Simulation summary

crystal; case; method; remark; Al 2p3/2 core-level shift with respect to the substrate line [eV]
OH-terminated α-Al2O3(0001) with terminal and bridging OH densities of 5.1 and 5.1 nm⁻², respectively; "surface Al atom (bonded to 5 O; 1.6 Å below the adsorbate-free surface's top heavy atom) beside reacted BCl3 (split into BCl2 (on O) and Cl (on Al)), adsorbed at an areal density of 0.73/nm²"; HSE06 ΔSCF on r2SCAN+rVV10 geometries; "its lab check passed, but had no case like this; other products may be lower"; 0.58